crystal  symmetry  method  volume-normalised absorption cross-section of a small spherical particle in water over 400–700 nm [μm²/μm³]  volume-normalised absorption cross-section of a small spherical particle in water over 700–1350 nm [μm²/μm³]
Y3Zr3NiTe2  No. 189  DFT-r2SCAN  15  6.2
VPt8  No. 139  DFT-r2SCAN  8.8  1.9
CaIrSn  No. 62  DFT-r2SCAN  24  6.8
HgNi2S3  No. 164  DFT-r2SCAN  17  6.3
Y2IrSe  No. 166  DFT-r2SCAN  15  8.3
Gd2RuAl3  No. 194  DFT-r2SCAN  14  4.3
TiPtBi  R-3m  r2SCAN+rVV10  11  3.2
Gd2Mn3Cu9P7  No. 174  DFT-r2SCAN  12  3.2
YScRhIr  No. 216  DFT-r2SCAN  24  4.6
Rh5Pt4  No. 139  DFT-r2SCAN  7.9  1.6
Cu5Ag3  No. 123  DFT-r2SCAN  30  1.1
LaMgSn6  No. 123  DFT-r2SCAN  10  1.7